Calculated properties

According to DFT-r2SCAN, B on Si's site with added H near the interface of nitrided SiO2 on the polar faces of 4H-SiC (3.7 Å into the 4H-SiC from interface 1, the Si face, (0001), of 4H-SiC against nitrided SiO2) (remark: one site in one model; shallow levels aren't counted) has a stable charge state q for all Fermi levels in the 4H-SiC gap of 0.00 e.